Simulation summary

InCoIrHf (No. 216)
functional: PBEsol
V/N: 15.9 Å^3/atom

(110)-oriented Mo5Ta4Ti surface (No. 123), 9.0 Å film
functional: HSE03
calculated band-gap energy: 0.00 eV

YbNi2B2C (ytterbium nickel borocarbide) (No. 139), iron at the nickel position (Fe_Ni), 10% Fe
functional: r2SCAN+SOC
remark: doubtful: the average over energy may be far from the value at the Fermi level itself, and can even change the other way
near-Fermi-level density of states (DOS, window half-width ≈ 0.4 eV): 1.553 states/eV per atom

(11-20)-oriented CuNi2Ru surface (No. 160), 3.8 Å film
functional: PBEsol
remark: doubtful
near-Fermi-level density of states (DOS, window half-width ≈ 0.2 eV): 1.526 states/eV per atom

TiSi2C3 (No. 44), aluminum at the silicon position (Al_Si), 1 in 10
functional: PBEsol
remark: doubtful: the cell isn't fully relaxed
substitutional energy: 1.58 eV

ZrCrCN (No. 160)
functional: HSE06
remark: not the ground state
near-Fermi-level density of states (DOS, window half-width ≈ 0.4 eV): 0.109 states/eV per atom
spin polarization P close to the Fermi level: 42.70 %
largest atomic spin magnetic moment: 2.683 Bohr magnetons

USbSe (P4/nmm), (100) surface, 6.1 Å film
functional: PBEsol
mean distance to the closest neighbouring atom: 2.870 angstrom
separation of the film's two opposite outermost atomic planes: 4.458 angstrom
shortest interatomic distance: 2.765 angstrom

(110)-oriented CoZrMg surface (No. 63), 12.4 Å film
functional: r2SCAN+rVV10
surface energy: 1.87 J/m2

In2GaPSb2 (I-4m2), neutral Ga-on-Sb antisite, 30-atom cell, from the pure elements
functional: PBEsol
defect formation enthalpy ΔHf: 1.11 eV

(110)-oriented SnSiGe2 surface (No. 44), 11.8 Å film, hydrogen-capped
functional: PBEsol
valence band maximum below the vacuum level: 4.46 eV

(111)-oriented Al2Hf6N surface (No. 225), 15.0 Å film
functional: PBEsol
near-Fermi-level density of states (DOS, window half-width ≈ 0.2 eV): 0.937 states/eV per atom

(11-20)-oriented Zn3S2Se surface (No. 156), 3.9 Å film
functional: HSE06@PBE
electron affinity χ: 2.97 eV

In3GaAlSb5 (Imm2)
functional: MACE-MPA-0+D3(BJ) (machine-learned potential)
Debye temperature from elastic wave velocities: 201.0 K

(100)-oriented NaIBr3 surface (No. 2), 11.1 Å film
functional: HSE06
electron affinity χ: 4.64 eV

La4Pd3PtSi4 (C2)
functional: MACE-MPA-0 (machine-learned potential)
formation enthalpy: -1.00 eV atom⁻¹

Ni5InP (P4/mmm), S substituting for P, 1 in 4
functional: SevenNet-0 (machine-learned potential)
substitutional energy: 1.05 eV